- the aqueous equilibrium [Pt(H2O)4]²⁺ + NH2OH ⇌ [Pt(NH2OH)(H2O)3]²⁺ + H2O, ligand, in any protonation state: hydroxylamine: r2SCAN-D4/SMD//B3LYP-D4 with no outer waters (remark: the same calculation in ωB97M-V/SMD missed its lab check; the method's mean absolute error on like measurements is 8.8 log units) log10 of the binding constant at 25 °C 15.5
- orthorhombic-phase (100) Hf0.5Zr0.5O2 on top of a-SiO2, O atom (bonded to 2 Zr at 2.03 to 2.09 Å and 1 Hf at 2.23 Å; 2.2 Å from the defect's centre; 2.8 Å into the orthorhombic Hf0.5Zr0.5O2 from the interface) at an O vacancy (charge +2; 1.8 Å into the orthorhombic Hf0.5Zr0.5O2 from the interface) in a stack: HSE06 hybrid DFT (remark: one small model of the interface; the alloy is an ordered stand-in) intrinsic-atomic-orbital (IAO) charge of O (ground state) -0.79 e
- Pbcn ZrO2 (011) slab in vacuum (8 cation layers), Miller indices referred to a 5.0 × 5.6 × 5.2 Å cell, clean surface: r2SCAN+rVV10 (remark: not checked against measurements; the Pbcn crystal isn't quite a minimum; the film left that phase as it relaxed, and what it became depends on the search) excess stress per face along the cell's 5.03 Å edge (positive if tensile) -4.71 N/m, excess stress per face perpendicular to the cell's 5.03 Å edge (positive if tensile) -1.44 N/m, magnitude of the shear excess stress per face along the cell's 5.03 Å edge 0.02 N/m
- glassy InGaZnO4, Ga atom (neighbours O at 1.87, 1.87 and 1.90 Å; H at 1.77 Å; nearest metal Zn at 2.90 Å; 1.74 Å from the defect) at an O vacancy holding one H (charge 0; as H on metal; the missing O was bonded to 3 In and 1 Ga; nearest metals Ga at 1.7 Å, In at 2.0 Å, In at 2.3 Å, In at 2.5 Å and Ga at 3.4 Å): LAK on r2SCAN geometries (remark: a learned potential made the glass; this form is never the stable one in HSE06) net s spin on the atom (in its PAW sphere) 0.032 electrons, net p spin on the atom (in its PAW sphere) 0.055 electrons, net d spin on the atom (in its PAW sphere) 0.011 electrons
- AlHMe2 adsorbed on amorphous SiO2 with 4.1 OH per nm², adsorbed as the whole molecule, 0.69 per square nanometre: RPBE-D3//r2SCAN+rVV10 (remark: the same calculation in r2SCAN+rVV10 missed its lab check; one small patch, and a learned potential made the glass; counts from the monomer, though the vapour can be largely dimers; the surface is metastable, as it has a lower form; at best metastable, as a reacted form is lower in r2SCAN+rVV10) adsorption energy (negative if bound) -1.08 eV
- amorphous In-Ga-Zn oxide (In:Ga:Zn = 2:1:2), In atom (neighbours O at 2.15, 2.15, 2.15, 2.16 and 2.17 Å; nearest metal Zn at 2.94 Å; 4.52 Å from the defect) at an O vacancy holding one H (charge 0; as H on metal; the missing O was bonded to 2 In and 1 Zn; nearest metals Zn at 1.8 Å, In at 2.1 Å, In at 2.4 Å, Zn at 2.9 Å and Ga at 3.6 Å): LAK on r2SCAN geometries (remark: not checked against measurements; a learned potential made the glass; the isotropic part lacks core polarization; this form is never the stable one in HSE06) isotropic ¹¹⁵In hyperfine coupling 33.3 MHz, principal ¹¹⁵In hyperfine value (smallest in size) 32.5 MHz, principal ¹¹⁵In hyperfine value (middle in size) 33.3 MHz, principal ¹¹⁵In hyperfine value (largest in size) 34.2 MHz
- titanium disilicide (Fddd, orthorhombic), off-stoichiometric, +0.2 at.% Ti, cell setting with c > b > a: PBEsol + transition-state theory with r2SCAN vibrations (remark: the same calculation in r2SCAN missed its lab check on diffusion in compounds; leaves out a mechanism that could be faster; a lower path may exist) Arrhenius activation energy at 300 °C of the net-transport (not tracer) diffusivity of whole formula units (along a) 3.41 eV, log10 of the net-transport (not tracer) diffusivity of whole formula units in cm²/s at 100 °C (along a) -47.7, log10 of the net-transport (not tracer) diffusivity of whole formula units in cm²/s at 300 °C (along a) -31.8, log10 of the net-transport (not tracer) diffusivity of whole formula units in cm²/s at 400 °C (along a) -27.3
- an O vacancy near the interface of amorphous ZrO2 on amorphous Al2O3, 4.2 Å into the amorphous Al2O3 from interface 2, at a site bonded to 3 Al: HSE06 hybrid DFT (remark: one site in one model; one charge is only metastable; includes a wider rearrangement of the stack; a lower structure may be missing; this method missed its lab check) transition level above valence band of amorphous ZrO2 (+2/+1) 5.28 eV, transition level below conduction band of amorphous ZrO2 (+2/+1) -0.22 eV, transition level above valence band of amorphous Al2O3 (+2/+1) 5.03 eV, transition level below conduction band of amorphous Al2O3 (+2/+1) 0.41 eV
- Ir(111) surface with a 1/4 ML (2×2) oxygen overlayer in fcc hollow sites, N atom (in C6H19N3Si; bonded to 2 C and Si, and to Ir of the surface) of reacted SiH(NMe2)3 (rearranged), adsorbate coverage of 0.98 per nm²: RPBE ΔSCF on r2SCAN+rVV10 geometries (remark: not checked against measurements; other products may be lower) core-level N 1s binding-energy shift (relative to N bonded to 2 C and Si in gaseous SiH(NMe2)3, after adding the adsorbate-free surface's work function) 1.16 eV
- wurtzite Al0.75Sc0.25N with La on 8.33% of the cation sites, (0001) film at +3% biaxial strain, one quasi-random Al32Sc12La4N48 cell: r2SCAN meta-GGA (remark: not checked against measurements) longitudinal sound speed along c at open circuit 8.06 km/s
- layered hexagonal GaN (layers constrained to be planar) co-doped with 4.17% Zn on the cation sublattice and 4.17% O on the anion sublattice, fully relaxed Ga46Zn2N46O2 supercell, one special quasi-random structure: HSE06 on r2SCAN+rVV10 geometries (remark: this method missed its lab check) calculated band gap (counting any defect levels) 2.68 eV
- Ti-adsorbed bcc Mo(211), 1 Ti atom per simulation cell, surface area per cell: 146 Å²: r2SCAN meta-GGA mean Mo-Ti bond length between added atoms and the substrate 2.82 Å
- amorphous In-Zn oxide (In:Zn = 1:5), Zn atom (neighbours O at 2.06, 2.07, 2.07, 2.11 and 2.23 Å; nearest metal Zn at 2.81 Å; 4.23 Å from the defect) at an O vacancy (charge +1; the missing O was bonded to 3 In; nearest metals In at 2.0 Å, In at 2.0 Å, In at 2.2 Å, Zn at 3.2 Å and Zn at 3.2 Å): r2SCAN meta-GGA (remark: not checked against measurements; a learned potential made the glass; it may ionize in a larger cell; the isotropic part lacks core polarization; this form is never the stable one in HSE06) isotropic ⁶⁷Zn hyperfine coupling 9.2 MHz, principal ⁶⁷Zn hyperfine value (smallest in size) 8.4 MHz, principal ⁶⁷Zn hyperfine value (middle in size) 8.8 MHz, principal ⁶⁷Zn hyperfine value (largest in size) 10.3 MHz
- gaseous MoMe(CO)2⁺, triplet, cation of: dicarbonyl(methyl)molybdenum: r2SCAN-D4//ωB97X-D3(BJ) (remark: the singlet is spin-contaminated, so the true gap is probably about twice this) electronic energy of the singlet relative to the triplet 0.29 eV
- gaseous GeCl2(OMe), name: dichloro(methoxo)germanium: B2GP-PLYP-D3(BJ)//ωB97X-D3(BJ) (remark: not checked against measurements) vertical ionization energy 9.09 eV, adiabatic ionization energy 7.96 eV, vertical electron affinity 2.41 eV, adiabatic electron affinity 3.48 eV, anion vertical detachment energy 4.28 eV
- pristine (100) surface of TiN, bis(ethylcyclopentadienyl)ruthenium adsorbed on a full inhibitor layer of HCOOH (bound by HCOOH → CHO2* + ½ H2; 5.6 per nm²), less one molecule per cell,, supercell area of 1.78 nm²: r2SCAN+rVV10 (remark: not checked against measurements) molecular adsorption energy (negative if bound) -0.97 eV
- 2×1-reconstructed (100) face of germanium with one hydrogen atom chemisorbed on every dimer atom, band of the antisymmetric C-H stretch of CH3 bonded to Si (6 modes per cell) at the reacting site after the step Ge-H* + SiMe3(NMe2) → Ge-SiMe3* + HNMe2, simulation cell of 1.3 nm²: DFT (PBEsol) (remark: the product may have lower forms) harmonic wavenumber (intensity-weighted mean) 3030 cm-1
- polar orthorhombic HfO2 (space group 29) with cation-site Mg at 3.12% and compensating O vacancies on 1.56% of the O sublattice, coherently strained (001) film, +2% biaxial, disorder represented by one Hf31MgO63 quasirandom cell, single ferroelectric domain, 1-axis long, 3-axis parallel to the fluorite-referenced polarization: r2SCAN meta-GGA (remark: not checked against measurements) piezoelectric constant d33,f of a clamped film (along its normal) -5.51 pm/V
- SnPtLu (P-62m, hexagonal), structure optimized with r2SCAN: r2SCAN+SOC + Boltzmann transport with a constant mean free path (remark: the same calculation in r2SCAN missed its lab check; so anisotropic that a polycrystal's value can lie far from the mean) ordinary weak-field Hall coefficient at 295 K (negative if electron-like) (field along a) 3.87 ×10⁻¹⁰ m³/C, ordinary weak-field Hall coefficient at 295 K (negative if electron-like) (field along c) 30.2 ×10⁻¹⁰ m³/C, ordinary weak-field Hall coefficient at 295 K (negative if electron-like) (averaged over directions) 12.6 ×10⁻¹⁰ m³/C
- Si(OH)2(CH3)(OSiH3) + H2O2 → Si(OH)2(CH3)(OOH) + SiH3(OH) (in water), purely implicit solvation in pure water, undissociated molecules at 1 M: r2SCAN-D4/SMD//B3LYP-D4 (remark: checked against only a few measurements) Gibbs energy of reaction at 25 °C 23.1 kJ/mol
- the reaction CH2C(CH)OH* → CH2C(CH)O* + H* on Ru(10-15): harmonic transition-state theory on rev-vdW-DF2 (remark: this method missed its lab check on barriers) log10 of the forward rate constant in s⁻¹ (200 °C) 10.4, log10 of the forward rate constant in s⁻¹ (300 °C) 10.9, log10 of the forward rate constant in s⁻¹ (400 °C) 11.2, log10 of the backward rate constant in s⁻¹ (300 °C, per site at unit coverages) 2.4
- regular Ge-O bond near the interface of GeO2 on Ge(001), 1.4 Å into the amorphous GeO2 from interface 1, total charge 0, reaction: Ge-O + HF → Ge-F + H-O: HISS (remark: one path at one site in one model; may include a change elsewhere in the stack; the reactants have a lower arrangement; not checked against measurements) energy of the initial state relative to the neutral site alone and HF in the gas -0.12 eV
- β-trisilicon tetranitride, Y-for-Si substitution (Y_Si), q = -1, defect density 1×10²⁰ cm⁻³, without phonon-carrier scattering, orientational average: HSE06 (partly with r2SCAN force constants) + T-matrix and Boltzmann transport (remark: the same calculation in r2SCAN missed its lab check on dopants that give free carriers; the defect's scattering is probably a little low; this method makes the pure crystal's conductivity far too high; a defect's relative effect may be much too large) reduction of the lattice thermal conductivity at 300 K 73 %
- diamond cubic Si (Fd-3m), In on Si's site, in the growth that favours it most, with chemical potentials relative to the elements of 0 eV for In and 0 eV for Si: r2SCAN with HSE06 band edges (remark: not checked against measurements) formation energy with Fermi level at valence band top (charge 0) 1.78 eV, formation energy with Fermi level at valence band top (charge -1) 2.01 eV, formation energy with Fermi level in mid gap 1.44 eV